A Ga atom (neighbours O at 1.85, 1.86, 1.87 and 1.87 Å; nearest metal Ga at 3.03 Å; 3.97 Å from the defect) at an O vacancy (charge +1; the missing O was bonded to 4 Ga; nearest metals Ga at 1.9 Å, Ga at 2.3 Å, Ga at 2.3 Å, Ga at 2.4 Å and Ga at 3.2 Å) in amorphous In-Ga oxide (In:Ga = 1:2) was studied in HSE06 on r²SCAN geometries (remark: a learned potential made the glass; this form is never the stable one in HSE06), where its s-like net spin within the atom's PAW radius equals 0.002 electrons, its p-orbital spin population in the atom's PAW sphere equals 0.003 electrons and its l = 2 spin population in the atom's PAW augmentation sphere equals 0.001 electrons. The reaction [C6H5O]* + MoCl5 → Cl* + [C6H5O]MoCl4 at a full inhibitor layer of phenol (bound by phenol + OH* → C6H5O* + H2O; 3.6 per nm²) on non-crystalline Al2O3 with 7.2 surface OH groups per square nanometer (A = 1.11 nm² per cell) was studied in r²SCAN+rVV10 (remark: not checked against measurements; one patch of a glass that a learned potential made; the slab has a lower form), where its net reaction energy with reactants and products at infinite separation equals 0.46 eV. Within PBE0-D3(BJ), the gas-phase reaction V(NtBu)(OEt)3 → V(NtBu)(OEt)2 + OEt (remark: not checked against measurements) is found to have a ΔH_diss(298 K) of the bond of 334.4 kJ mol⁻¹ and a ΔS_rxn at 298 K and 1 bar of 231 J/(mol K). the second transition state in the aqueous cleavage of the B-O bond of BF2-OSi(OH)3 (a cluster model of borosilicate glass) by HF with H3O⁺ (3 further explicit waters, etchant at 1 mol/L, its parts already together, associative path; at this point: H transfer) was studied in ωB97M-V/SMD//B3LYP-D4, where its Wiberg bond order between the central B and the leaving O equals 0.67, its intrinsic atomic orbital partial charge on the central boron atom equals 1.08 e and its IAO partial charge of the leaving oxygen atom equals -0.83 e.